We ran DFT (PBEsol) on NaSbTe2 [C2/c] and found that its average volume per atom is 31 Å³/atom.
When Ni$_{4}$Au$_{2}$CuAgPb$_{8}$ [C2/m] (at 3 GPa) is calculated with r2SCAN meta-GGA, the DOS within ~0.4 eV of E$_{F}$ is 0.512 states/eV per atom.
We ran HSE06 hybrid DFT on lanthanum pyrosilicate [C2/m] (remark: doubtful) and found that its hole effective mass (harmonic mean over directions) is 2.172 mₑ.
When CaMgFeGa$_{2}$ [P4/mmm] is calculated with PET-OMat-S (machine-learned potential) (remark: not the ground state), the G$_{VRH}$ is 21.36 GPa, the Young's modulus (Voigt–Reuss–Hill average) is 57.37 GPa, the second-order elastic constant C$_{11}$ is 193.2 GPa, the second-order elastic constant C$_{12}$ is 5.55 GPa, the second-order elastic constant C$_{13}$ is 1.58 GPa and the second-order elastic constant C$_{33}$ is 149.1 GPa.
When RbIn$_{2}$TiCl$_{6}$ [R3] (-1.5% biaxial strain in the (0001) plane) is calculated with DFT (PBEsol), the strain along the (0001) plane normal is 2.862 %.
When montroydite (mercury monoxide) [Pnma] (-2.4% uniaxial strain along [010], other dimensions held) is calculated with rev-vdW-DF2, the strong optical absorption onset E$_{onset}$ at 10 μm⁻¹ is 2.416 eV, the reflectance at 589 nm is 24.43 %, the refractive index at 589 nm is 2.928, the imaginary part of the refractive index at 589 nm is 0.263, the refractive index at 193 nm is 1.986 and the imaginary part of the refractive index at 193 nm is 1.241. When unstrained HgO (Pnma) is measured, the refractive index is 2.5 (293 K).
We ran r2SCAN meta-GGA on MgVF6 [C2/m] (-2% biaxial strain in the (100) plane) and found that its lattice constant a is 17.18 angstrom, its length of lattice vector b is 5.338 angstrom, its lattice parameter c is 7.348 angstrom, its crystallographic density D$_{x}$ is 3.091 g/cm3, its mean distance to the closest neighbouring atom is 1.820 angstrom and its shortest F nearest-neighbour distance is 1.758 angstrom.
When YAuO$_{3}$ [R$\bar{3}$c] is calculated with MACE-MPA-0 (machine-learned potential), the average volume per atom is 13 Å³/atom.